Calculations on a (001) film of Pt4NiCu4 (about 7 Å thick (on the ordered crystal's own axes), with Au for the outermost Cu) with WC yield a work function φ of 5.32 eV.

Calculations on the Zr2Ru3PdSi3(010) surface [Amm2] (film thickness 21.7 Å) with optPBE-vdW yield a work function φ of 3.94 eV.

With r2SCAN meta-GGA, we obtain for Na2GaBO4 [I-4] a V/N of 10.6 A^3/atom.

With HSE06 hybrid DFT, we obtain for LaAgInGa [F-43m] (remark: doubtful: it includes the strain energy of another functional's geometry) a formation energy per atom of -0.45 eV per atom.

Calculations on substitutional Br on the Se site (BrSe) (site 1 of 4) in Zn3In2Se6 [R3] (1/18 substitution) with HSE06 hybrid DFT (remark: doubtful: it includes the strain energy of another functional's geometry) yield a ΔE_sub of 1.30 eV.

Calculations on a neutral Ge-on-Hf antisite (GeHf) (site 2 of 2) in Hf3GeO8 [P2/m] (simulation box of 24 atoms) with r2SCAN meta-GGA yield a calculated largest gap near E_F of 2.532 eV and a calculated electronic gap between occupied and empty levels of 2.532 eV.

Calculations on a thin film exposing the (001) face of Ti5MoMn6 (thickness ≈ 12 Å, indexed as {110} in the underlying cubic cell, Zr substituted for the outermost Ti) with r2SCAN meta-GGA (remark: doubtful) yield a work function φ of 3.72 eV.

With GGA-PBEsol, we obtain for the GaBAs2(11-20) surface [P3m1] (film thickness 3.7 Å) an E_surf of 0.45 J/m2.

With r2SCAN meta-GGA, we obtain for Zr2MoSi6 [C222] a formation energy per atom of -0.46 eV per atom.

Calculations on neutral interstitial H (H_{i}) in LaIrCu [C2/m] (vs. pure elements, 36 atoms/cell) with r²SCAN+D3(BJ) yield a ΔE_f of 0.09 eV.

With r2SCAN meta-GGA, we obtain for Ba4Ca5Se3Te6 [C2] a V/N of 35.3 A^3/atom.

Calculations on a (111) film of K2TcCl6 (about 11 Å thick, with Ag for the outermost K) with r2SCAN meta-GGA yield a work function φ of 6.21 eV.

With DFT-LDA, we obtain for the Mg4Co(001) surface [C2/c] (film thickness 7.8 Å) a magnetic moment per atom of 0.12 μ_B/atom.

Calculations on substitutional Sn on the Ga site (SnGa) (site 2 of 3) in La2Rh3CuGa4 [P-4m2] (1/16 substitution) with SOGGA yield a near-Fermi-level density of states (DOS, window half-width ≈ 0.4 eV) of 0.689 states/eV per atom.

With SevenNet-l3i5 (machine-learned potential), we obtain for As4Se3O4 [Amm2] (remark: doubtful: it relaxed to a cell whose proportions differ from the given one's by over 8%) a highest Γ-point phonon frequency of the simulation cell of 523.2 cm⁻¹.

With PBEsol+SOC, we obtain for the scheelite-type GdVO4(001) surface (film thickness 5.6 Å) a maximum atom-resolved spin moment of 6.736 μ_B and a largest absolute orbital contribution to an atom's magnetic moment of 0.019 μ_B.